Relaxed structures from a DFT study of SiF4 adsorbed on Pt(111)

They can include metastable forms and reference structures, such as a clean host or a free molecule. Learned potentials proposed many of the starting structures, and made any amorphous part.

A slab (F4Pt76Si), relaxed in rev-vdW-DF2 with the first 38 atoms held:
81
Lattice="12.1874 0 0 -6.0937 10.5546 0 0 0 25" pbc="T T F"
Pt 0 0 6
Pt 4.811 0.555 6
Pt 9.622 1.111 6
Pt 2.245 1.667 6
Pt 7.056 2.222 6
Pt -0.321 2.777 6
Pt 4.49 3.333 6
Pt 9.301 3.889 6
Pt 1.924 4.444 6
Pt 6.735 5 6
Pt -0.641 5.555 6
Pt 4.169 6.111 6
Pt -3.207 6.666 6
Pt 1.604 7.222 6
Pt 6.414 7.777 6
Pt -0.962 8.333 6
Pt 3.849 8.888 6
Pt -3.528 9.444 6
Pt 1.283 9.999 6
Pt 3.207 0.37 8.283
Pt 8.018 0.926 8.283
Pt 0.641 1.481 8.283
Pt 5.452 2.037 8.283
Pt 10.263 2.592 8.283
Pt 2.886 3.148 8.283
Pt 7.697 3.703 8.283
Pt 0.321 4.259 8.283
Pt 5.132 4.814 8.283
Pt -2.245 5.37 8.283
Pt 2.566 5.925 8.283
Pt 7.377 6.481 8.283
Pt 0 7.036 8.283
Pt 4.811 7.592 8.283
Pt -2.566 8.147 8.283
Pt 2.245 8.703 8.283
Pt -5.132 9.258 8.283
Pt -0.321 9.814 8.283
Pt 4.49 10.369 8.283
Pt 1.608 0.183 10.542
Pt 6.418 0.739 10.544
Pt 11.229 1.294 10.542
Pt 3.853 1.85 10.543
Pt 8.662 2.406 10.542
Pt 1.287 2.961 10.542
Pt 6.097 3.516 10.543
Pt -1.28 4.072 10.542
Pt 3.532 4.627 10.543
Pt 8.341 5.183 10.543
Pt 0.965 5.738 10.544
Pt 5.776 6.293 10.543
Pt -1.601 6.849 10.543
Pt 3.21 7.404 10.543
Pt -4.166 7.96 10.544
Pt 0.645 8.515 10.543
Pt 5.455 9.07 10.543
Pt -1.921 9.627 10.543
Pt 2.889 10.181 10.543
Pt 0.01 0.007 12.833
Pt 4.82 0.564 12.838
Pt 9.629 1.119 12.833
Pt 2.255 1.675 12.837
Pt 7.064 2.231 12.837
Pt -0.311 2.788 12.833
Pt 4.499 3.341 12.838
Pt 9.309 3.898 12.837
Pt 1.933 4.452 12.837
Pt 6.744 5.008 12.838
Pt -0.633 5.564 12.837
Pt 4.178 6.119 12.837
Pt -3.198 6.674 12.838
Pt 1.612 7.23 12.837
Pt 6.423 7.785 12.837
Pt -0.953 8.341 12.837
Pt 3.857 8.896 12.837
Pt -3.519 9.452 12.837
Pt 1.291 10.007 12.837
F -0.385 2.683 16.149
F -0.048 0.129 16.154
F 9.759 1.114 16.153
Si 11.233 1.31 16.67
F 11.234 1.313 18.243

A slab (F4Pt76Si), relaxed in rev-vdW-DF2 with the first 38 atoms held:
81
Lattice="12.1874 0 0 -6.0937 10.5546 0 0 0 25" pbc="T T F"
Pt 0 0 6
Pt 4.811 0.555 6
Pt 9.622 1.111 6
Pt 2.245 1.667 6
Pt 7.056 2.222 6
Pt -0.321 2.777 6
Pt 4.49 3.333 6
Pt 9.301 3.889 6
Pt 1.924 4.444 6
Pt 6.735 5 6
Pt -0.641 5.555 6
Pt 4.169 6.111 6
Pt -3.207 6.666 6
Pt 1.604 7.222 6
Pt 6.414 7.777 6
Pt -0.962 8.333 6
Pt 3.849 8.888 6
Pt -3.528 9.444 6
Pt 1.283 9.999 6
Pt 3.207 0.37 8.283
Pt 8.018 0.926 8.283
Pt 0.641 1.481 8.283
Pt 5.452 2.037 8.283
Pt 10.263 2.592 8.283
Pt 2.886 3.148 8.283
Pt 7.697 3.703 8.283
Pt 0.321 4.259 8.283
Pt 5.132 4.814 8.283
Pt -2.245 5.37 8.283
Pt 2.566 5.925 8.283
Pt 7.377 6.481 8.283
Pt 0 7.036 8.283
Pt 4.811 7.592 8.283
Pt -2.566 8.147 8.283
Pt 2.245 8.703 8.283
Pt -5.132 9.258 8.283
Pt -0.321 9.814 8.283
Pt 4.49 10.369 8.283
Pt 1.608 0.183 10.542
Pt 6.418 0.739 10.543
Pt 11.229 1.294 10.542
Pt 3.852 1.849 10.543
Pt 8.662 2.406 10.542
Pt 1.286 2.96 10.543
Pt 6.097 3.516 10.543
Pt -1.28 4.072 10.543
Pt 3.531 4.626 10.543
Pt 8.342 5.183 10.543
Pt 0.965 5.737 10.543
Pt 5.776 6.293 10.543
Pt -1.6 6.849 10.543
Pt 3.21 7.403 10.542
Pt -4.166 7.96 10.543
Pt 0.645 8.515 10.543
Pt 5.456 9.07 10.542
Pt -1.92 9.626 10.543
Pt 2.889 10.182 10.542
Pt 0.01 0.008 12.833
Pt 4.819 0.563 12.837
Pt 9.63 1.12 12.833
Pt 2.254 1.675 12.837
Pt 7.064 2.23 12.837
Pt -0.312 2.786 12.837
Pt 4.499 3.341 12.837
Pt 9.31 3.897 12.837
Pt 1.933 4.452 12.837
Pt 6.744 5.007 12.837
Pt -0.633 5.563 12.837
Pt 4.178 6.118 12.837
Pt -3.198 6.674 12.838
Pt 1.612 7.229 12.837
Pt 6.424 7.784 12.837
Pt -0.954 8.34 12.838
Pt 3.857 8.894 12.832
Pt -3.519 9.451 12.837
Pt 1.29 10.007 12.837
F 3.907 8.942 16.146
F 9.635 0.937 16.154
F 5.933 10.534 16.155
Si 4.46 10.321 16.669
F 4.457 10.315 18.242

A slab (F4Pt76Si), relaxed in rev-vdW-DF2 with the first 38 atoms held:
81
Lattice="12.1874 0 0 -6.0937 10.5546 0 0 0 25" pbc="T T F"
Pt 0 0 6
Pt 4.811 0.555 6
Pt 9.622 1.111 6
Pt 2.245 1.667 6
Pt 7.056 2.222 6
Pt -0.321 2.777 6
Pt 4.49 3.333 6
Pt 9.301 3.889 6
Pt 1.924 4.444 6
Pt 6.735 5 6
Pt -0.641 5.555 6
Pt 4.169 6.111 6
Pt -3.207 6.666 6
Pt 1.604 7.222 6
Pt 6.414 7.777 6
Pt -0.962 8.333 6
Pt 3.849 8.888 6
Pt -3.528 9.444 6
Pt 1.283 9.999 6
Pt 3.207 0.37 8.283
Pt 8.018 0.926 8.283
Pt 0.641 1.481 8.283
Pt 5.452 2.037 8.283
Pt 10.263 2.592 8.283
Pt 2.886 3.148 8.283
Pt 7.697 3.703 8.283
Pt 0.321 4.259 8.283
Pt 5.132 4.814 8.283
Pt -2.245 5.37 8.283
Pt 2.566 5.925 8.283
Pt 7.377 6.481 8.283
Pt 0 7.036 8.283
Pt 4.811 7.592 8.283
Pt -2.566 8.147 8.283
Pt 2.245 8.703 8.283
Pt -5.132 9.258 8.283
Pt -0.321 9.814 8.283
Pt 4.49 10.369 8.283
Pt 1.606 0.182 10.542
Pt 6.418 0.739 10.543
Pt 11.229 1.294 10.543
Pt 3.852 1.849 10.542
Pt 8.664 2.405 10.543
Pt 1.286 2.96 10.542
Pt 6.098 3.516 10.542
Pt -1.28 4.072 10.543
Pt 3.531 4.627 10.542
Pt 8.343 5.183 10.543
Pt 0.965 5.739 10.542
Pt 5.777 6.293 10.543
Pt -1.601 6.849 10.543
Pt 3.21 7.405 10.543
Pt -4.166 7.96 10.543
Pt 0.644 8.516 10.543
Pt 5.455 9.07 10.543
Pt -1.921 9.626 10.543
Pt 2.89 10.182 10.544
Pt 0.009 0.008 12.837
Pt 4.821 0.563 12.837
Pt 9.63 1.119 12.838
Pt 2.253 1.673 12.833
Pt 7.065 2.23 12.837
Pt -0.313 2.785 12.838
Pt 4.5 3.341 12.833
Pt 9.31 3.897 12.837
Pt 1.932 4.453 12.833
Pt 6.744 5.008 12.837
Pt -0.633 5.563 12.837
Pt 4.179 6.12 12.837
Pt -3.198 6.674 12.837
Pt 1.613 7.23 12.837
Pt 6.423 7.785 12.838
Pt -0.953 8.341 12.838
Pt 3.857 8.896 12.838
Pt -3.519 9.451 12.837
Pt 1.292 10.007 12.838
F 4.38 3.32 16.147
F 2.006 4.321 16.149
F 2.326 1.764 16.152
Si 2.905 3.136 16.667
F 2.907 3.138 18.24

A slab (F4Pt76Si), relaxed in rev-vdW-DF2 with the first 38 atoms held:
81
Lattice="12.1874 0 0 -6.0937 10.5546 0 0 0 25" pbc="T T F"
Pt 0 0 6
Pt 4.811 0.555 6
Pt 9.622 1.111 6
Pt 2.245 1.667 6
Pt 7.056 2.222 6
Pt -0.321 2.777 6
Pt 4.49 3.333 6
Pt 9.301 3.889 6
Pt 1.924 4.444 6
Pt 6.735 5 6
Pt -0.641 5.555 6
Pt 4.169 6.111 6
Pt -3.207 6.666 6
Pt 1.604 7.222 6
Pt 6.414 7.777 6
Pt -0.962 8.333 6
Pt 3.849 8.888 6
Pt -3.528 9.444 6
Pt 1.283 9.999 6
Pt 3.207 0.37 8.283
Pt 8.018 0.926 8.283
Pt 0.641 1.481 8.283
Pt 5.452 2.037 8.283
Pt 10.263 2.592 8.283
Pt 2.886 3.148 8.283
Pt 7.697 3.703 8.283
Pt 0.321 4.259 8.283
Pt 5.132 4.814 8.283
Pt -2.245 5.37 8.283
Pt 2.566 5.925 8.283
Pt 7.377 6.481 8.283
Pt 0 7.036 8.283
Pt 4.811 7.592 8.283
Pt -2.566 8.147 8.283
Pt 2.245 8.703 8.283
Pt -5.132 9.258 8.283
Pt -0.321 9.814 8.283
Pt 4.49 10.369 8.283
Pt 1.607 0.183 10.543
Pt 6.418 0.738 10.544
Pt 11.228 1.292 10.542
Pt 3.852 1.849 10.543
Pt 8.663 2.404 10.543
Pt 1.287 2.96 10.542
Pt 6.098 3.516 10.543
Pt -1.28 4.071 10.542
Pt 3.533 4.627 10.542
Pt 8.342 5.183 10.543
Pt 0.966 5.738 10.542
Pt 5.777 6.293 10.543
Pt -1.601 6.85 10.542
Pt 3.211 7.404 10.543
Pt -4.166 7.96 10.543
Pt 0.644 8.516 10.543
Pt 5.455 9.07 10.543
Pt -1.921 9.627 10.543
Pt 2.889 10.181 10.543
Pt 0.009 0.007 12.837
Pt 4.82 0.563 12.838
Pt 9.63 1.119 12.837
Pt 2.255 1.673 12.837
Pt 7.065 2.23 12.838
Pt -0.312 2.784 12.832
Pt 4.499 3.34 12.837
Pt 9.309 3.896 12.837
Pt 1.935 4.452 12.833
Pt 6.744 5.007 12.838
Pt -0.633 5.564 12.833
Pt 4.178 6.119 12.837
Pt -3.199 6.674 12.837
Pt 1.613 7.23 12.838
Pt 6.423 7.785 12.837
Pt -0.953 8.341 12.837
Pt 3.858 8.896 12.838
Pt -3.519 9.451 12.838
Pt 1.292 10.007 12.838
F -0.203 2.8 16.147
F 1.774 4.452 16.152
F -0.645 5.338 16.152
Si 0.309 4.195 16.668
F 0.308 4.191 18.241

A slab (F4Pt76Si), relaxed in rev-vdW-DF2 with the first 38 atoms held:
81
Lattice="12.1874 0 0 -6.0937 10.5546 0 0 0 25" pbc="T T F"
Pt 0 0 6
Pt 4.811 0.555 6
Pt 9.622 1.111 6
Pt 2.245 1.667 6
Pt 7.056 2.222 6
Pt -0.321 2.777 6
Pt 4.49 3.333 6
Pt 9.301 3.889 6
Pt 1.924 4.444 6
Pt 6.735 5 6
Pt -0.641 5.555 6
Pt 4.169 6.111 6
Pt -3.207 6.666 6
Pt 1.604 7.222 6
Pt 6.414 7.777 6
Pt -0.962 8.333 6
Pt 3.849 8.888 6
Pt -3.528 9.444 6
Pt 1.283 9.999 6
Pt 3.207 0.37 8.283
Pt 8.018 0.926 8.283
Pt 0.641 1.481 8.283
Pt 5.452 2.037 8.283
Pt 10.263 2.592 8.283
Pt 2.886 3.148 8.283
Pt 7.697 3.703 8.283
Pt 0.321 4.259 8.283
Pt 5.132 4.814 8.283
Pt -2.245 5.37 8.283
Pt 2.566 5.925 8.283
Pt 7.377 6.481 8.283
Pt 0 7.036 8.283
Pt 4.811 7.592 8.283
Pt -2.566 8.147 8.283
Pt 2.245 8.703 8.283
Pt -5.132 9.258 8.283
Pt -0.321 9.814 8.283
Pt 4.49 10.369 8.283
Pt 1.607 0.183 10.543
Pt 6.418 0.739 10.542
Pt 11.229 1.294 10.543
Pt 3.851 1.851 10.542
Pt 8.663 2.405 10.543
Pt 1.286 2.961 10.543
Pt 6.097 3.516 10.543
Pt -1.28 4.071 10.543
Pt 3.531 4.628 10.543
Pt 8.342 5.182 10.543
Pt 0.965 5.738 10.543
Pt 5.776 6.294 10.544
Pt -1.601 6.848 10.542
Pt 3.211 7.405 10.543
Pt -4.166 7.96 10.543
Pt 0.645 8.515 10.542
Pt 5.456 9.071 10.543
Pt -1.922 9.627 10.543
Pt 2.891 10.182 10.542
Pt 0.009 0.008 12.837
Pt 4.819 0.565 12.833
Pt 9.631 1.12 12.837
Pt 2.253 1.675 12.837
Pt 7.065 2.231 12.837
Pt -0.312 2.786 12.837
Pt 4.499 3.341 12.837
Pt 9.31 3.897 12.837
Pt 1.933 4.452 12.838
Pt 6.744 5.008 12.838
Pt -0.632 5.563 12.837
Pt 4.178 6.119 12.838
Pt -3.199 6.674 12.837
Pt 1.613 7.229 12.837
Pt 6.423 7.785 12.838
Pt -0.954 8.339 12.833
Pt 3.858 8.896 12.837
Pt -3.52 9.451 12.838
Pt 1.293 10.008 12.832
F 1.193 9.989 16.145
F 4.908 0.425 16.15
F -0.854 8.424 16.151
Si -0.281 9.798 16.666
F -0.278 9.799 18.239
